Calculated properties

| Crystal | Symmetry | System | Theory | Maximum displacement of a host atom from its unrelaxed position [Å] |
|---|---|---|---|---|
| LiCH3S3 | Pna2_1, #33 | neutral C-site vacancy, supercell of 64 atoms | PBE+D3(BJ) | 1.840 |
| chalcopyrite CuGaS2 | I-42d, #122 | neutral H interstitial defect, supercell of 32 atoms | DFT-PBEsol | 0.442 |
| Ge1 Si11 | P3m1, #156 | neutral native Ge interstitial, supercell of 36 atoms | DFT-PBE | 1.451 |
| Ir1 Mo1 | R-3m, #166 | neutral C interstitial defect, supercell of 32 atoms | DFT-PBEsol | 0.124 |